We ran DFT-HSE06 on Pca2_1 Hf0.5Zr0.5O2:(La,Ti) with 12.5% La and 6.25% Ti on the cation sublattice and 3.12% charge-compensating V_O on the O sublattice (stress-free, one quasi-random Hf13Zr13La4Ti2O62 cell, single domain, axis 1 the long one and 3 along the polarization as counted from fluorite) (remark: not checked against measurements) and found that its piezoelectric constant d31 is -1.7 pm/V, its piezoelectric constant d32 is -0.9 pm/V, its piezoelectric constant d15 is 1.4 pm/V and its piezoelectric constant d24 is 10.8 pm/V.

We ran DFT-HSE06 on boron incorporated on the silicon sublattice next to fluorine at an interstitial site in 4H-SiC (4H polytype, charge -1, spin 1/2, on the quasi-cubic site of Si, about C1 symmetry, nucleus: C with 4 Si at 1.88 to 1.91 Å, 3.31 Å from the atom with the most spin) (remark: this charge is never the stable one) and found that its isotropic ¹³C hyperfine coupling a is 23.6 MHz, its axial ¹³C hyperfine coupling b (A∥ = a + 2b) is 2.65 MHz, its net spin on the atom (in its Voronoi cell) is 0.025 electrons, its net s spin on the atom (in its PAW sphere) is 0.004 electrons and its net p spin on the atom (in its PAW sphere) is 0.013 electrons.